The (Pd_Si + H_i) complex in elemental silicon (charge 0, spin 1/2, about C1 symmetry, nucleus: Si with 3 Si at 2.33 to 2.37 Å, 1 Pd at 2.41 Å and 1 H at 2.57 Å, with the most spin) was studied in HSE06 hybrid DFT, where its net spin within the atom's Voronoi cell equals 0.243 electrons, its site-projected net spin of s character (PAW sphere) equals 0.018 electrons and its atomic p spin population ρp (PAW sphere) equals 0.094 electrons.
the reactant complex of the gas-phase abstraction Zn(CH3)2 + H → Zn(CH2)(CH3) + H2 (doublet) was studied in ωB97X-D3(BJ), where its r_C–H (bond cleaved in the reaction) equals 1.09 Å, its Mayer bond index of the C-H bond that the reaction cleaves equals 0.97, its H–H distance (bond formed in the reaction) equals 3.09 Å and its H–H Mayer bond order (bond formed in the reaction) equals 0.00.
Li on Ge's site in zinc-blende GeSi [F-43m] (with the pure elements as reservoirs) was studied in rev-vdW-DF2 with HSE06 band edges (remark: not converged with the cell's size; not checked against measurements), where its formation energy for EF in the middle of the band gap equals 1.94 eV and its equilibrium charge state for a mid-gap Fermi level equals -1 e.
Within r2SCAN-D4//ωB97X-D3(BJ), dissociative electron capture by gaseous MoCl2(CO) to give MoCl(CO)⁻ and atomic chlorine (remark: not checked against measurements; a ground state's spin is unsure) is found to have a thermochemical reaction threshold ΔE(0 K) of 2.12 eV.
The recoil ejection of SO from the surface of monolayer of MoS2, then modified (added O: 0.7 per nm²) (kick along the outward normal to the group SO as a whole, which has 3 S-Mo bonds to the surface and whose S lies 1.47 Å below the highest atom, 1.40 nm² cell at 0 K, one trajectory after a recoil of 4.398 eV) was studied in r2SCAN molecular dynamics, where its potential energy change ΔV at 14 fs along the trajectory equals 1.60 eV, its potential energy change ΔV at 34.02 fs along the trajectory equals 3.55 eV, its potential energy change ΔV at 91.02 fs along the trajectory equals 3.95 eV and its potential energy change ΔV at 151.01 fs along the trajectory equals 3.67 eV.
Within ωB97M(2) with measured sublimation enthalpies, the reaction Ru(CH2CHCHCH2)(CO)3(g) + 11 O3(g) → Ru(s) + 7 CO2(g) + 3 H2(g) + 11 O2(g) (remark: the same calculation in ωB97M-V missed its lab check) is found to have a ΔH_rxn(298 K) of -44.08 eV.
MoONCl* → MoOCl* + N* on the Mo/N-terminated β-Mo2N(001) surface was studied in rev-vdW-DF2 (remark: this method puts whole depositions too far uphill), where its ΔE of reaction with adsorbates at infinite separation equals -0.32 eV.
L12 NbZn3 [Pm-3m, No. 221] was studied in DFT (PBEsol) (remark: not checked against measurements), where its ballistic conductance per unit area across the (001) plane equals 0.501 ×10¹⁵ S/m², its ballistic conductance per unit area across the (110) plane equals 0.516 ×10¹⁵ S/m², its ballistic conductance per unit area across the (111) plane equals 0.491 ×10¹⁵ S/m² and its ⟨G/A⟩ in the ballistic limit, averaged over all plane normals equals 0.511 ×10¹⁵ S/m².